Simulation summary

According to DD-r²SCAN, an arsenic-for-gallium substitution in hexagonal gallium(III) nitride (total spin moment of 1 μB in the +1 charge state and 0 μB in the 0 charge state) (remark: one charge is never the lowest (negative U); such values missed their lab check) has a reorganization energy in charge state +1, from the optimized geometry of charge state 0 of 1.36 eV, a Huang–Rhys factor in charge state +1, starting from the geometry of charge state 0 of 40, a ħω_eff, charge state q = +1, along the +1/0 configuration coordinate of 32 meV, a reorganization energy in charge state 0, from the optimized geometry of charge state +1 of 1.03 eV, a Huang–Rhys factor in charge state 0, starting from the geometry of charge state +1 of 26 and a ħω_eff, charge state q = 0, along the +1/0 configuration coordinate of 36 meV.
According to HISS, a vacancy of Ga next to interstitial H in InGaZnO4 [P2/m] (with its cations ordered, net spin 1 μB at charge +1 and 0 μB at charge 0) (remark: one charge is never the lowest (negative U); such values missed their lab check) has a reorganization energy in charge state +1, from the optimized geometry of charge state 0 of 1.54 eV, a Huang–Rhys factor in charge state +1, starting from the geometry of charge state 0 of 41, a ħω_eff, charge state q = +1, along the +1/0 configuration coordinate of 35 meV, a reorganization energy in charge state 0, from the optimized geometry of charge state +1 of 1.67 eV, a Huang–Rhys factor in charge state 0, starting from the geometry of charge state +1 of 43 and a ħω_eff, charge state q = 0, along the +1/0 configuration coordinate of 36 meV.